When SrPH (space group R3m) is calculated with r2SCAN meta-GGA, the calculated Eg (direct) is 2.033 eV.